Simulation summary

With HSE06, we obtain for the O–N complex (O<sub>i</sub>–N<sub>Ge</sub>) in diamond-cubic germanium (at the measured lattice, charge -1, C1 symmetry) an average O–Ge bond length (2 bonds of the defect O, 64-site supercell, single k-point) of 1.766 Å and an average N–Ge bond length (3 bonds of the defect N, 64-site supercell, single k-point) of 1.911 Å.